First-principles data

DFT-PBEsol run on Ba2Ni3Sb2O2 [#139] (remark: doubtful) finished: magnetic moment = 0.07 μB/atom
DFT (LDA) run on Ga2SbP3 [P3m1], on the lattice of Ga2AlP3 finished: electronic DOS in a window of about ±0.4 eV centered on the Fermi energy = 0.242 states/eV per atom